Computed values

Calculations on an O atom (of a hydroxyl; neighbours Zn at 1.97 Å (which has 4 O), Zn at 2.09 Å (4 O), Zn at 2.22 Å (5 O); H at 0.993 Å; 0.99 Å from the defect) at interstitial H (charge +1; as a hydroxyl; nearest metals Zn at 2.3 Å, Zn at 2.4 Å, Zn at 2.5 Å, Zn at 2.5 Å and Zn at 2.8 Å) in amorphous In-Zn oxide (In:Zn = 1:5) (1 eV broadening, energy scale calibrated to ZnO's measured peak) with r²SCAN with half a core hole (remark: not checked against measurements; a learned potential made the glass) yield an O K-edge peak absorption cross section (single peak) of 1.19 Mb.